DFT results

crystal & symmetry & system & functional & remark & S (600 K, doping 1e+18 cm⁻³) [μV K⁻¹] & S (600 K, doping 1e+19 cm⁻³) [μV K⁻¹] & S (600 K, doping 1e+20 cm⁻³) [μV K⁻¹] & S (600 K, doping 1e+21 cm⁻³) [μV K⁻¹] \\
\hline
Ca3SiN3F & C2/c & holes & r2SCAN+SOC & - & 775 & 577 & 379 & 188 \\
C16H16CdO10S & C2 & electron transport & HSE06+SOC & The electrons are so heavy that they may hop rather than move in bands, which the calculation assumes & -738 & -539 & -339 & -125 \\
Ta3Ga2 & P4/mbm & holes & r2SCAN+SOC & The undoped crystal's own electrons and holes change the coefficient by 10 μV/K or more up to 10²¹ per cm³ at 300 K, up to 10²¹ at 600 K and up to 10²¹ at 900 K, and the second set's often at heavier doping and lower temperature too. Those values hang on the overlap, and on giving electrons and holes the same relaxation time. HSE06 gives these bands no gap & 17 & 17 & 17 & 15 \\
MoO3 & P4/nmm & hole transport & HSE06+SOC & - & 657 & 511 & 313 & 118 \\